Simulation summary

[PBEsol] rhombohedral CdPbS₂ in R3̄m: elastic modulus C33 = 100.8 GPa, elastic modulus C44 = 32.77 GPa, Poisson's ratio (Voigt–Reuss–Hill average) = 0.329, longitudinal sound velocity vl (polycrystalline) = 3.919 km/s, isotropic aggregate VS = 1.978 km/s, ΘD (elastic) = 233.7 K
[PBE+D3(BJ)] beta-MgCl2 in P-3m1: elastic modulus C33 = 22.17 GPa, elastic modulus C44 = 5.03 GPa, Poisson's ratio (Voigt–Reuss–Hill average) = 0.257
[GFN1-xTB (tight binding)] ZrMoSe4 in P-6m2 (remark: doubtful: it relaxed to a cell whose proportions differ from the given one's by over 8%): elastic modulus C33 = 68.48 GPa, elastic modulus C44 = 3.60 GPa, Poisson's ratio (Voigt–Reuss–Hill average) = 0.349
[r2SCAN] tetragonal CoRuSi₄ in P4/mmm: elastic modulus C33 = 253.8 GPa, elastic modulus C44 = 106.1 GPa
[PBEsol] trigonal ordered MgS₀.₅Se₀.₅ in P3m1: elastic modulus C33 = 82.43 GPa, elastic modulus C44 = 13.99 GPa
[PBE+D3] hexagonal rubidium iodide (RbI) in P6₃/mmc, pressurized to 1 GPa: elastic modulus C33 = 23.49 GPa, elastic modulus C44 = 9.02 GPa
[LDA] ScAlO3 in R32: elastic modulus C33 = 333.5 GPa, elastic modulus C44 = 111.1 GPa, Poisson's ratio (Voigt–Reuss–Hill average) = 0.288, longitudinal sound velocity vl (polycrystalline) = 9.604 km/s, isotropic aggregate VS = 5.242 km/s, ΘD (elastic) = 812.9 K; vs expt.: ScAlO3 (perovskite, Pnma): longitudinal speed of sound = 10.08 km/s (isotropic aggregate value), transverse speed of sound = 5.72 km/s (isotropic aggregate)
[PBEsol] VWO4 in I-4m2: elastic modulus C33 = 301.6 GPa, elastic modulus C44 = 61.03 GPa, Poisson's ratio (Voigt–Reuss–Hill average) = 0.255, longitudinal sound velocity vl (polycrystalline) = 6.811 km/s, isotropic aggregate VS = 3.908 km/s, ΘD (elastic) = 596.3 K
[revPBE+D3(BJ)] Cd3Hg2S4Se in R3m: elastic modulus C33 = 82.98 GPa, elastic modulus C44 = 10.31 GPa, Poisson's ratio (Voigt–Reuss–Hill average) = 0.398, longitudinal sound velocity vl (polycrystalline) = 3.479 km/s, isotropic aggregate VS = 1.431 km/s, ΘD (elastic) = 162.8 K
[PBE] rhombohedral ordered Sc₀.₅Ga₀.₅N in R3̄m: elastic modulus C33 = 404.3 GPa, elastic modulus C44 = 73.93 GPa, Poisson's ratio (Voigt–Reuss–Hill average) = 0.304, longitudinal sound velocity vl (polycrystalline) = 7.606 km/s, isotropic aggregate VS = 4.034 km/s, ΘD (elastic) = 610.1 K
[PBEsol] hexagonal BiBaLi in P6̄m2: elastic modulus C33 = 58.02 GPa, elastic modulus C44 = 15.34 GPa, Poisson's ratio (Voigt–Reuss–Hill average) = 0.219, longitudinal sound velocity vl (polycrystalline) = 3.033 km/s, isotropic aggregate VS = 1.819 km/s, ΘD (elastic) = 187.5 K
[LDA] KSbO3 in R-3: elastic modulus C33 = 101.1 GPa, elastic modulus C44 = 27.37 GPa, Poisson's ratio (Voigt–Reuss–Hill average) = 0.300, longitudinal sound velocity vl (polycrystalline) = 5.290 km/s, isotropic aggregate VS = 2.826 km/s, ΘD (elastic) = 380.5 K
[PBEsol] Hf2GeSiO8 in I-4: elastic modulus C33 = 356.3 GPa, elastic modulus C44 = 84.35 GPa, Poisson's ratio (Voigt–Reuss–Hill average) = 0.315, longitudinal sound velocity vl (polycrystalline) = 6.854 km/s, isotropic aggregate VS = 3.566 km/s, ΘD (elastic) = 553.2 K
[PBE] InGaAl2Sb4 in P-4m2: elastic modulus C33 = 69.12 GPa, elastic modulus C44 = 32.63 GPa, Poisson's ratio (Voigt–Reuss–Hill average) = 0.257, Vickers hardness (empirical model) = 3.941 GPa, longitudinal sound velocity vl (polycrystalline) = 4.095 km/s, isotropic aggregate VS = 2.341 km/s
[PBE] rhombohedral MgGeSSe in R3m: elastic modulus C33 = 88.06 GPa, elastic modulus C44 = 25.68 GPa
[PBE] CdZnS2 in R3m: elastic modulus C33 = 111.6 GPa, elastic modulus C44 = 20.15 GPa, Poisson's ratio (Voigt–Reuss–Hill average) = 0.328, longitudinal sound velocity vl (polycrystalline) = 4.538 km/s, isotropic aggregate VS = 2.297 km/s, ΘD (elastic) = 269.5 K